Simulation summary

compound  symmetry  functional  result
tetragonal Pd8Si  I4/mmm  r2SCAN meta-GGA  field gradient Vzz (Si) 0.36 ×10²¹ V/m²; field gradient's asymmetry (Si) 0.00
tetragonal HfTi2InN  P4/mmm  r2SCAN meta-GGA  unscreened plasma energy of free electrons 1.76 eV; lowest plasmon 16.54 eV; sunlight absorbed by an opaque piece 48 %; daylight through a 10 nm film 19 %; width of hyperbolic range 0.00 eV; mean interband ε2 from 800 to 2500 nm 32
monoclinic CaZn3Ga2  C2/m  r2SCAN meta-GGA  plasma frequency 4.66 eV; rms Fermi velocity 7.27 ×10⁵ m/s; resistivity times mean free path 17.9 ×10⁻¹⁶ Ω m²; lowest plasma frequency 3.23 eV; highest plasma frequency 5.89 eV; resistivity times mean free path along best axis 11.9 ×10⁻¹⁶ Ω m²
Mg2In5Bi  Pbam  r2SCAN meta-GGA  mean Bader charge (Mg) 1.41 e; mean Bader charge (In) -0.37 e; mean Bader charge (Bi) -0.98 e
monoclinic Ca2PtSn2  C2/m  r2SCAN meta-GGA  calculated band gap 0.0 eV
C10H8N2Se  P-1  r2SCAN+rVV10  nearest neighbours (C–H) 1.08 Å; nearest neighbours (C–N) 1.33 Å; nearest neighbours (C–C) 1.39 Å; nearest neighbours (C–Se) 1.91 Å
rhombohedral ordered Mg0.5Zn0.5Se0.5S0.5  R3m  HSE06 hybrid DFT  calculated least direct gap 3.03 eV; calculated band gap with spin-orbit coupling 2.90 eV; calculated least direct gap with spin-orbit coupling 2.90 eV
Ta2Nb3B6  Cmmm  r2SCAN meta-GGA  bulk modulus 290 GPa
HfSnS4  P2/m  r2SCAN+rVV10  electron effective mass 0.41 electron masses
monoclinic Rb2CaZn2O4  C2/m  r2SCAN meta-GGA  quadrupole coupling size (Ca) 6.46 MHz; highest NQR line (Ca) 1.37 MHz; field gradient Vzz (Zn) 6.31 ×10²¹ V/m²; field gradient's asymmetry (Zn) 0.93; quadrupole coupling size (Zn) 18.6 MHz; highest NQR line (Zn) 4.98 MHz
RbInIBr  P4/mmm  r2SCAN+rVV10  electron effective mass 0.39 electron masses
elpasolite Cs2KCrF6  -  r2SCAN+U  gap slope with pressure 29.7 meV/GPa; calculated gap slope with log volume -1.21 eV; calculated least direct gap slope with log volume -1.21 eV; log moment slope with log volume 0.02; hydrostatic bulk modulus 40.9 GPa